crystal  symmetry  system  theory  remark  result
TiIrCu2  P4/nmm  -  DFT-PBEsol  -  density of states within about 0.2 eV of the Fermi level 0.604 states/eV per atom
BaZnGa2Si  I-4m2  -  BEEF-vdW  -  density of states within about 0.2 eV of the Fermi level 0.340 states/eV per atom
Y3SbS2  Immm  -  r2SCAN+D3(BJ)  -  density of states within about 0.2 eV of the Fermi level 0.387 states/eV per atom
NbPt2  Immm  +1.6% biaxial strain in the (001) plane  optB88-vdW  -  density of states within about 0.2 eV of the Fermi level 0.618 states/eV per atom; mean Fermi velocity 5.686 10⁵ m/s; energy relative to the unstrained cell 11.55 meV/atom; mean in-plane stress, positive in tension 6.892 GPa
Mg2HfIn  P4/mmm  -  DFT-HSE06  -  density of states within about 0.2 eV of the Fermi level 0.332 states/eV per atom; mean Fermi velocity 6.552 10⁵ m/s; shear modulus (Hill average) 48.75 GPa; Young's modulus (Hill average) 119.3 GPa; elastic constant C11 120.2 GPa; elastic constant C12 64.96 GPa
Ti4RhPd  P4/mmm  -  DFT-HSE06  -  density of states within about 0.2 eV of the Fermi level 0.419 states/eV per atom
Pt2AgCu5  P4/mmm  -  DFT-r2SCAN  -  density of states within about 0.2 eV of the Fermi level 0.375 states/eV per atom
Hg5Se4Te  R-3m  -  DFT-r2SCAN  doubtful  density of states within about 0.2 eV of the Fermi level 0.393 states/eV per atom
Mn4RhAu3  I4/mmm  -  WC  not the ground state  density of states within about 0.2 eV of the Fermi level 0.678 states/eV per atom; spin polarisation near the Fermi level -40.89 %; largest spin moment on one atom 3.777 μB
CrPt2  Immm  -  optB86b-vdW  not the ground state; doubtful  density of states within about 0.2 eV of the Fermi level 0.897 states/eV per atom; mean Fermi velocity 3.560 10⁵ m/s
Ti2CoIr2CuGa2  P-4m2  -  MGGAC  -  density of states within about 0.2 eV of the Fermi level 0.546 states/eV per atom; spin polarisation near the Fermi level 33.46 %; largest spin moment on one atom 1.541 μB
Ni3Si  I4/mmm  -  r2SCAN+rVV10  -  density of states within about 0.2 eV of the Fermi level 0.593 states/eV per atom; mean Fermi velocity 3.865 10⁵ m/s